Computed values

r2SCAN gives LiKSiAs2 [C2/m] a Si–As nearest-neighbor distance of 2.34 angstrom, a Li–As nearest-neighbor distance of 2.47 angstrom and a K–As nearest-neighbor distance of 3.36 angstrom.